DFT results

Q: What does B3LYP-D4/C-PCM give for the second transition state in the aqueous cleavage of the Zr-N bond of ZrF3-NHZr(OH)3 (a cluster model of the oxidised surface of a nitride of Zr) by HF with H3O⁺ (3 further explicit waters, etchant at 1 mol/L, its parts already together, a path on which the metal first binds the new group; at this point: Zr-N breaks)?
A: The interatomic distance r(Zr-N) for the bond to the departing group is 3.410 Å and the magnitude of the imaginary wavenumber is 74 cm⁻¹.